First-principles data

crystal; symmetry; theory; result
LuSiO3; P41212; r2SCAN meta-GGA; "density 6.81 g/cc; formation energy with respect to competing phases 126 meV per atom; E_coh 6.74 eV atom⁻¹"
Zr3TaC4; Pm-3m, No. 221; DFT-LDA; "density 8.71 g/cc; formation energy with respect to competing phases 24 meV per atom; N(EF) 0.22 per eV per atom"
Mg17AlTe18; P2/m; r2SCAN meta-GGA; "density 3.70 g/cc; formation energy with respect to competing phases 36 meV per atom; E_coh 3.04 eV atom⁻¹"
CsCuZrTe3; Cmcm, No. 63; r²SCAN+rVV10; "density 5.82 g/cc; formation energy with respect to competing phases -33 meV per atom; E_coh 4.04 eV atom⁻¹"